Calculated properties

Sr5In [R32] | LDA (remark: doubtful: it includes the strain energy of another functional's geometry) | heat of formation: -0.01 eV atom⁻¹
CaLaN4 [C2] | HSE06 (remark: doubtful: it includes the strain energy of another functional's geometry) | heat of formation: -0.55 eV atom⁻¹
Zr4O [Pm-3m] | r2SCAN+rVV10 | heat of formation: -1.23 eV atom⁻¹
Sc6AlSn [P4/mmm] | LDA (remark: doubtful: it includes the strain energy of another functional's geometry) | heat of formation: -0.36 eV atom⁻¹
PdAs2 [C2/c] | PBEsol | heat of formation: -0.28 eV atom⁻¹
Hf3TeS2H3Br3 [Cm] | rVV10 | heat of formation: -1.20 eV atom⁻¹
SiAsH [R3m] | PBEsol+D3(BJ) (remark: doubtful: it includes the strain energy of another functional's geometry) | heat of formation: 0.06 eV atom⁻¹
In6SbPTe4 [C2/m] | WC (remark: doubtful: it includes the strain energy of another functional's geometry) | heat of formation: -0.22 eV atom⁻¹
Ba2AuP [Fm-3m] | r2SCAN+SOC | heat of formation: -1.04 eV atom⁻¹
Mg2Pd3Sb [P-3m1] | PET-OMAD-S (machine-learned potential) | heat of formation: -0.66 eV atom⁻¹
KMg2Cd2P3 [R-3m] | HSE06 | heat of formation: -0.53 eV atom⁻¹
Y2La4Pd3Pt3 [I4/mmm] | LDA (remark: doubtful: it includes the strain energy of another functional's geometry) | heat of formation: -0.89 eV atom⁻¹
Sr2IrRhN2 [Pmmm] | optB88-vdW (remark: doubtful: it includes the strain energy of another functional's geometry) | heat of formation: -0.75 eV atom⁻¹
GaSn3C3N [Pm] | PBEsol | heat of formation: 0.50 eV atom⁻¹
Sc2ZrTiAg8 [I4/mmm] | PBEsol | heat of formation: -0.20 eV atom⁻¹
In6AsP3Sb2 [P1] | PET-MAD-S 1.6+D3(BJ) (machine-learned potential) | heat of formation: -0.28 eV atom⁻¹